{"formula": "V_O in a-In-Ga-Zn-O (In:Ga:Zn = 1:1:4)", "case": "Fermi level at the conduction band minimum, against ½O2", "xc": "DFT-HSE06", "remark": "a learned potential made the glass; not checked against measurements", "site-to-site variation (standard deviation) of ΔHf for the defect with charge +2 [eV]": 0.64}
{"formula": "V_OH defect (one H inside an O vacancy) in a-In-Sn-Zn-O with In:Sn:Zn = 3:1:2", "case": "Fermi level at the conduction band minimum, against ½O2 and ½H2", "xc": "DFT-HSE06", "remark": "a learned potential made the glass; not checked against measurements; some of its traps are shallow in r2SCAN, and may ionise in a larger cell", "site-to-site variation (standard deviation) of ΔHf for the defect with charge -1 [eV]": 0.83}
{"formula": "O vacancy occupied by two H in amorphous Ga-Zn oxide with Ga:Zn = 2:1", "case": "Fermi level at the conduction band minimum, against ½O2 and ½H2", "xc": "DD-PBE0", "remark": "a learned potential made the glass; not checked against measurements", "site-to-site variation (standard deviation) of ΔHf for the defect with charge +2 [eV]": 0.62, "site-to-site variation (standard deviation) of ΔHf for the defect with charge 0 [eV]": 0.25}
{"formula": "H interstitial in an amorphous In-Zn mixed oxide (In:Zn = 1:2 by moles of metal)", "case": "Fermi level at the conduction band minimum, against ½H2", "xc": "DFT-r2SCAN", "remark": "a learned potential made the glass; not checked against measurements; some of its traps are shallow in r2SCAN, and may ionise in a larger cell", "site-to-site variation (standard deviation) of ΔHf for the defect with charge -1 [eV]": 0.41, "standard deviation of E_form across sites for q = -1 (only the hydride included at q = -1) [eV]": 0.36}